Simulation summary

Calculations on Co2Ga3 [P-3m1] with MS2 yield a density of states N(E) averaged over approximately E$_{F}$ ± 0.2 eV of 0.824 states/eV per atom.
Calculations on GaInSb$_{2}$ [No. 115] with r²SCAN yield a density of states N(E) averaged over approximately E$_{F}$ ± 0.2 eV of 0.371 states/eV per atom, an average Fermi velocity of 10.59 10⁵ m/s, a VRH shear modulus G of 20.04 GPa, an aggregate Young's modulus Y (VRH) of 53.37 GPa, a C$_{11}$ of 68.84 GPa and a C$_{12}$ of 45.89 GPa.
With mBEEF, we obtain for Cr$_{2}$Mo$_{3}$ [No. 123] a density of states N(E) averaged over approximately E$_{F}$ ± 0.2 eV of 0.489 states/eV per atom.
Calculations on Cu$_{3}$Se$_{2}$ [No. 155] (at p = 8 GPa) with HSE yield a density of states N(E) averaged over approximately E$_{F}$ ± 0.2 eV of 0.474 states/eV per atom.
With TM, we obtain for GaHf$_{4}$GeC$_{2}$ [No. 187] a density of states N(E) averaged over approximately E$_{F}$ ± 0.2 eV of 0.331 states/eV per atom.
With LDA, we obtain for ZnRh$_{4}$Zr$_{2}$Y [No. 166] a density of states N(E) averaged over approximately E$_{F}$ ± 0.2 eV of 0.728 states/eV per atom.
With r²SCAN, we obtain for CoNiGe2Si2 [R3m] (+3% biaxial strain in the (0001) plane) a density of states N(E) averaged over approximately E$_{F}$ ± 0.2 eV of 0.218 states/eV per atom and a direction-averaged in-plane stress σ$_{ip}$ (positive for tension) of 7.714 GPa.
Calculations on Fe2UP2 [P4/nmm, No. 129] (+1.5% equibiaxial strain in (001), other strain components zero) with optB86b-vdW yield a density of states N(E) averaged over approximately E$_{F}$ ± 0.2 eV of 1.020 states/eV per atom, a spin polarization near E$_{F}$ of 49.11 % and a maximum site-projected spin moment of 0.451 μB.
With mTASK, we obtain for Ga$_{4}$Zr$_{3}$ [No. 71] (biaxially strained by +1% in the (001) plane) a density of states N(E) averaged over approximately E$_{F}$ ± 0.2 eV of 0.384 states/eV per atom.
Calculations on Al$_{2}$B$_{2}$P$_{3}$Sb [No. 156] (same cell size and shape as Al$_{2}$B$_{2}$P$_{3}$As) with r²SCAN yield a density of states N(E) averaged over approximately E$_{F}$ ± 0.2 eV of 0.222 states/eV per atom.
Calculations on La4CoAg2 [C2/m] (at 2 GPa) with vdW-DF3-opt2 yield a density of states N(E) averaged over approximately E$_{F}$ ± 0.2 eV of 0.929 states/eV per atom.
With LDA, we obtain for AsP$_{3}$ [No. 160] (biaxially strained by -0.75% in the (0001) plane) a density of states N(E) averaged over approximately E$_{F}$ ± 0.2 eV of 0.203 states/eV per atom and an average Fermi velocity of 5.974 10⁵ m/s.
With HSE12, we obtain for IrNi6Ag [P4/mmm] a density of states N(E) averaged over approximately E$_{F}$ ± 0.2 eV of 0.252 states/eV per atom, a spin polarization near E$_{F}$ of -28.15 % and a maximum site-projected spin moment of 1.084 μB.
With vdW-DF-cx, we obtain for Co$_{2}$YGe$_{2}$ [No. 139] a density of states N(E) averaged over approximately E$_{F}$ ± 0.2 eV of 0.660 states/eV per atom.
With GGA-PBEsol, we obtain for Ti2Pd3NiGe3 [Amm2] a density of states N(E) averaged over approximately E$_{F}$ ± 0.2 eV of 0.949 states/eV per atom.
Calculations on CuZn$_{7}$ [No. 69] (biaxially strained by -4.5% in the (010) plane) with optB88-vdW (remark: doubtful: the k-mesh, or the interpolation on it, may be too coarse) yield a density of states N(E) averaged over approximately E$_{F}$ ± 0.2 eV of 0.264 states/eV per atom.
Calculations on Al$_{2}$MoTi$_{3}$ [No. 164] (+1.5% axial strain along [0001] at fixed cross-section) with HSE (remark: doubtful: the average over energy may be far from the value at the Fermi level itself, and can even change the other way) yield a density of states N(E) averaged over approximately E$_{F}$ ± 0.2 eV of 0.212 states/eV per atom.
Calculations on Hf$_{4}$BN$_{3}$ [No. 221] with LDA (VWN) yield a density of states N(E) averaged over approximately E$_{F}$ ± 0.2 eV of 0.286 states/eV per atom.
With GGA-PBEsol, we obtain for GaInPd$_{4}$Nb$_{2}$ [No. 47] a density of states N(E) averaged over approximately E$_{F}$ ± 0.2 eV of 0.638 states/eV per atom.
Calculations on MoTa$_{7}$ [No. 139] with LAK yield a density of states N(E) averaged over approximately E$_{F}$ ± 0.2 eV of 1.117 states/eV per atom.
With optPBE-vdW, we obtain for PbGe$_{9}$ [No. 119] (under biaxial strain of +1% in the (100) plane, other dimensions fixed) a density of states N(E) averaged over approximately E$_{F}$ ± 0.2 eV of 0.096 states/eV per atom.
Calculations on Al$_{2}$RhRu$_{2}$Ta [No. 99] with SG4 yield a density of states N(E) averaged over approximately E$_{F}$ ± 0.2 eV of 0.480 states/eV per atom.
Calculations on Nb6InGa [Pm-3] (+1.2% uniaxial strain along [111]) with r²SCAN (remark: doubtful: the cells may differ in a second way, such as a distortion that only some of them made, so their differences needn't come from the stated change) yield a density of states N(E) averaged over approximately E$_{F}$ ± 0.2 eV of 1.271 states/eV per atom and an E$_{strain}$ of -1.169 meV/atom.
With r²SCAN, we obtain for Al$_{2}$Cr$_{3}$MoC$_{2}$ [No. 156] a density of states N(E) averaged over approximately E$_{F}$ ± 0.2 eV of 0.673 states/eV per atom, a VRH shear modulus G of 143.6 GPa, an aggregate Young's modulus Y (VRH) of 349.1 GPa, a C$_{11}$ of 392.3 GPa, a C$_{12}$ of 96.71 GPa and a C$_{13}$ of 122.0 GPa.
With GGA-PBEsol, we obtain for ZnPd$_{3}$V$_{2}$ [No. 123] a density of states N(E) averaged over approximately E$_{F}$ ± 0.2 eV of 0.723 states/eV per atom.
Calculations on Zn$_{3}$Sb$_{2}$ [No. 12] (biaxially strained by +1.2% in the (010) plane) with r2SCAN-L (remark: doubtful: the average over energy may be far from the value at the Fermi level itself, and can even change the other way) yield a density of states N(E) averaged over approximately E$_{F}$ ± 0.2 eV of 0.028 states/eV per atom.
With r²SCAN, we obtain for Y2AuCu [Fm-3m] a density of states N(E) averaged over approximately E$_{F}$ ± 0.2 eV of 0.527 states/eV per atom, an average Fermi velocity of 4.942 10⁵ m/s, a VRH shear modulus G of 35.12 GPa, an aggregate Young's modulus Y (VRH) of 92.76 GPa, a C$_{11}$ of 131.3 GPa and a C$_{12}$ of 63.67 GPa.
Calculations on Ru$_{3}$V [No. 139] with AM05 yield a density of states N(E) averaged over approximately E$_{F}$ ± 0.2 eV of 1.132 states/eV per atom and an average Fermi velocity of 4.156 10⁵ m/s.
Calculations on Ti5C4N [Immm] (+1.5% biaxial strain in the (010) plane) with OFR2 yield a density of states N(E) averaged over approximately E$_{F}$ ± 0.2 eV of 0.201 states/eV per atom.
Calculations on Cs2NaVI6 [P-3m1] (+1.5% shear strain between [1-100] and [0001]) with r²SCAN (remark: doubtful: the run may have ended in a false, metastable or unconverged electronic or spin state) yield a density of states N(E) averaged over approximately E$_{F}$ ± 0.2 eV of 0.545 states/eV per atom and a spin polarization near E$_{F}$ of 99.96 %.
With HSE, we obtain for AuTl [Pnma] a density of states N(E) averaged over approximately E$_{F}$ ± 0.2 eV of 0.315 states/eV per atom, a VRH shear modulus G of 7.01 GPa, an aggregate Young's modulus Y (VRH) of 19.96 GPa, a Poisson's ratio (Hill) of 0.424, a polycrystalline longitudinal elastic wave velocity v$_{l}$ of 1.970 km s⁻¹ and a polycrystalline transverse sound velocity of 0.715 km s⁻¹.
Calculations on UAgSb2 [P4/nmm] with GGA-PBEsol yield a density of states N(E) averaged over approximately E$_{F}$ ± 0.2 eV of 1.890 states/eV per atom, a spin polarization near E$_{F}$ of 88.36 %, a VRH shear modulus G of 41.85 GPa, an aggregate Young's modulus Y (VRH) of 108.3 GPa, a C$_{11}$ of 134.7 GPa and a C$_{12}$ of 87.73 GPa.